compound & space group & case & functional & remark & result \\
\hline
ordered InP$_{0.2}$As$_{0.8}$ & No. 119 & under biaxial strain of +3% in the (001) plane & PBE & - & E$_{strain}$ 10.75 meV atom⁻¹; average of the two in-plane principal stresses (tension taken as positive) 1.944 GPa \\
In$_{3}$GaN$_{3}$As & No. 156 & under biaxial strain of +1% in the (11$\bar{2}$0) plane & PBE & - & volume 18 Å3/atom \\
Ge15Si & P3m1 & -2.4% biaxial strain in the (0001) plane & PBE & doubtful & E$_{strain}$ 13.56 meV atom⁻¹ \\
Ba2TiTaO6 & P4/mmm & - & PBE & - & density 7.332 g/cm³; average nearest-neighbor distance 2.185 Å; cell parameter a 4.075 Å; cell parameter along the c axis 8.176 Å; Ti-site bond length averaged over the 6 nearest neighbours 2.049 Å \\
Pb$_{3}$SnTi$_{2}$O$_{9}$ & No. 65 & under an applied pressure of 4.5 GPa & PBEsol & doubtful & m$_{h}$* (harmonic average over directions) 0.470 mₑ \\
TiW2NbCo8 & P3m1 & - & PBEsol & - & density 11.51 g/cm³; average nearest-neighbor distance 2.436 Å; cell parameter a 4.645 Å; cell parameter along the c axis 7.568 Å; W-site bond length averaged over the 16 nearest neighbours 2.751 Å \\
zircon-type bismuth vanadium tetraoxide & - & - & LDA & - & theoretical E$_{gap}$ 2.6 eV \\
FeGa$_{2}$Se$_{4}$ & No. 121 & - & PET-OMat-S (machine-learned potential) & without LO-TO splitting & maximum zone-center phonon frequency (no LO-TO splitting) 247 cm-1 \\
α-Zn3P2 & P42/nmc & +0.8% biaxial strain in the (001) plane & PBE & doubtful: the gap is so narrow that the bands may be inverted & electron effective mass 0.15 mₑ \\
TiIr$_{2}$NbO$_{8}$ & No. 65 & in the TiV$_{2}$NbO$_{8}$ lattice & PBE & - & DOS within ~0.4 eV of E$_{F}$ 0.408 states/eV per atom \\
Ga$_{4}$C & No. 215 & under an applied pressure of 4 GPa & r2SCAN & - & cell parameter a 4.226 Å; density 6.402 g/cm³; average nearest-neighbor distance 2.022 Å; shortest Ga nearest-neighbour distance 2.022 Å; first-shell Ga bond distance (max.) 2.022 Å; volumetric change -4.846 % \\
FeNi$_{7}$ & No. 12 & - & PET-OMat-S (machine-learned potential) & - & min. optical phonon freq. at Γ (imag. as negative) 142.7 cm-1 \\
Hf$_{2}$Pd & No. 139 & - & r²SCAN+rVV10 & - & DOS within ~0.2 eV of E$_{F}$ 0.579 states/eV per atom; ⟨v$_{F}$⟩ 5.056 10⁵ m/s; isotropic shear modulus μ (Hill approximation) 60.58 GPa; polycrystalline Young's modulus (Hill) 160.1 GPa; C11 246.9 GPa; C12 94.16 GPa \\
Al4P3As & Cm & - & PBE & - & min. optical phonon freq. at Γ (imag. as negative) 91.41 cm-1; average high-frequency dielectric constant 8.469; n$_{avg}$ (long-wavelength limit, mean over directions) 2.910 \\
CaMg2Bi2 & P-3m1 & -4.5% uniaxial strain along [11-20] & GLLB-SC & - & theoretical lowest direct band-gap energy E$_{dir}$ 1.308 eV \\
ordered LaTa$_{0.5}$Nb$_{0.5}$O$_{4}$ & No. 3 & - & LDA & doubtful: it includes the strain energy of another functional's geometry & formation enthalpy -3.5 eV per atom \\
fluorite-type chromium(II) hydride & - & - & PBE & not the ground state & volume 6 Å3/atom \\
ordered In$_{0.5}$Al$_{0.5}$Sb & No. 115 & - & revPBE & without LO-TO splitting & maximum zone-center phonon frequency (no LO-TO splitting) 296 cm-1 \\
LiSbSe2 & I41/amd & +0.75% biaxial strain in the (100) plane & PBEsol & - & E$_{strain}$ 0.888 meV atom⁻¹; average of the two in-plane principal stresses (tension taken as positive) 0.876 GPa \\
Zn$_{2}$ScAl$_{3}$O$_{8}$ & No. 8 & - & MACE-MPA-0 (machine-learned potential) & - & volume 11 Å3/atom \\
sodium lanthanum titanate (NaLaTi$_{2}$O$_{6}$) & No. 123 & under biaxial strain of -1% in the (110) plane & PBE & - & E$_{strain}$ 2.841 meV atom⁻¹; average of the two in-plane principal stresses (tension taken as positive) -3.570 GPa \\
ordered GaTe$_{0.5}$Se$_{0.25}$S$_{0.25}$ & No. 156 & - & PBE+D3(BJ) & doubtful: the gap is so narrow that the bands may be inverted & m$_{h}$* (harmonic average over directions) 0.231 mₑ \\
SnZnSSe & No. 123 & in the PbZnSSe lattice & PBE+D3(BJ) & - & DOS within ~0.2 eV of E$_{F}$ 0.226 states/eV per atom; ⟨v$_{F}$⟩ 7.838 10⁵ m/s \\
ordered Hg$_{3}$P$_{0.5}$As$_{1.5}$ & No. 166 & - & PET-MAD-S 1.6 (machine-learned potential) & - & formation enthalpy 0.4 eV per atom \\